When the gas-phase reaction Ti(C5Me5)(OMe)3 → Ti(C5Me5)H(OMe)2 + HCHO is calculated with PBE0-D3(BJ) (remark: not checked against measurements; the saddle lies below the separated products), the activation enthalpy at 298 K (one step) is 217.8 kJ/mol and the activation entropy at 298 K and 1 bar (one step) is -24 J/(mol K).
We ran detailed balance with unit sticking on r2SCAN+rVV10//rev-vdW-DF2 on CoCp2 adsorbed on Co/Si-terminated CoSi(100) (remark: the same calculation in rev-vdW-DF2 missed its lab check on binding energies; the energy of spin polarization is rev-vdW-DF2's; the slab's lower magnetic state isn't used) and found that its log10 of the desorption rate constant in s⁻¹ (200 °C) is 4.8, its log10 of the desorption rate constant in s⁻¹ (300 °C) is 7.1 and its log10 of the desorption rate constant in s⁻¹ (400 °C) is 8.6.